When Mn2AuIn in P4/mmm (-1% biaxial strain in the (110) plane) is calculated with DFT-PBE, the lattice strain Δd/d_0 of the (110) planes is 0.574 %.
We ran DFT-PBEsol on niobium monophosphide in I41md, No. 109 ((110)-plane biaxial strain: +0.75%) and found that its lattice strain Δd/d_0 of the (110) planes is -0.313 %.
We ran DFT-PBEsol on La4MnFe3Si4 in P-4m2 (+4.5% biaxial strain in the (110) plane) and found that its lattice strain Δd/d_0 of the (110) planes is -1.467 %.
We ran DFT (LDA) on Al2 As3 Ga1 in I-4m2, No. 119 ((110)-plane biaxial strain: +3%) and found that its lattice strain Δd/d_0 of the (110) planes is -3.080 %.
We ran DFT-PBEsol on Ba2 O6 Sn1 Ti1 in P4/mmm, No. 123 ((110)-plane biaxial strain: -3%) and found that its lattice strain Δd/d_0 of the (110) planes is 2.207 %.
When tantalum mononitride in I41md, No. 109 ((110)-plane biaxial strain: -1%) is calculated with DFT-r2SCAN, the lattice strain Δd/d_0 of the (110) planes is 0.514 %.
When Fe1 Mn1 Ni9 Pt1 in P4mm, No. 99 ((110)-plane biaxial strain: -2.4%) is calculated with DFT-PBEsol, the lattice strain Δd/d_0 of the (110) planes is 1.897 %.
When stannite-type copper cobalt tin selenide ((110)-plane biaxial strain: +2.4%) is calculated with DFT-PBEsol, the lattice strain Δd/d_0 of the (110) planes is -2.405 %.
We ran DFT-PBEsol on Nb1 O6 Sr2 Ti1 in P4/mmm, No. 123 ((110)-plane biaxial strain: -1.2%) and found that its lattice strain Δd/d_0 of the (110) planes is 0.691 %.
When Hf1 O8 Zr3 in P-4m2, No. 115 ((110)-plane biaxial strain: +1.5%) is calculated with DFT-PBEsol, the lattice strain Δd/d_0 of the (110) planes is -0.638 %.
When BaMn2As2 in I4/mmm (+1% biaxial strain in the (110) plane) is calculated with DFT-PBEsol, the lattice strain Δd/d_0 of the (110) planes is -0.584 %.
We ran DFT-PBEsol on La2 Pb1 S4 in I-42d, No. 122 ((110)-plane biaxial strain: -1.6%) and found that its lattice strain Δd/d_0 of the (110) planes is 1.754 %.
We ran DFT-PBEsol on L10 NiFe in P4/mmm (+2% biaxial strain in the (110) plane) and found that its lattice strain Δd/d_0 of the (110) planes is -2.671 %.
When stannite copper cadmium germanium selenide in I-42m, No. 121 ((110)-plane biaxial strain: -0.75%) is calculated with DFT-r2SCAN, the lattice strain Δd/d_0 of the (110) planes is 0.618 %.
When Ge3 Sn1 in P-4m2, No. 115 ((110)-plane biaxial strain: -1%) is calculated with DFT-PBEsol, the lattice strain Δd/d_0 of the (110) planes is 0.867 %.
When HfZrNbN3 in I4mm (+2% biaxial strain in the (110) plane) is calculated with DFT-r2SCAN, the lattice strain Δd/d_0 of the (110) planes is -0.744 %.
We ran DFT-PBEsol on Bi1 O8 V2 Y1 in I-4m2, No. 119 ((110)-plane biaxial strain: -1.5%) and found that its lattice strain Δd/d_0 of the (110) planes is 2.139 %.
When Bi1 In2 Sb1 in P4mm, No. 99 ((110)-plane biaxial strain: +1.2%) is calculated with PBE+D3(BJ), the lattice strain Δd/d_0 of the (110) planes is -0.896 %.
When BST 50/50 in P4mm, No. 99 ((110)-plane biaxial strain: +1%) is calculated with DFT-PBEsol, the lattice strain Δd/d_0 of the (110) planes is -0.548 %.
We ran DFT-PBEsol on O6 Pb1 Ru2 Sr1 in I-42m, No. 121 ((110)-plane biaxial strain: +1%) and found that its lattice strain Δd/d_0 of the (110) planes is -0.825 %.